Calculated properties

Sc2(SeO3)3 in P63/m
functional: HSE06 hybrid DFT
calculated minimum direct band gap: 5.91 eV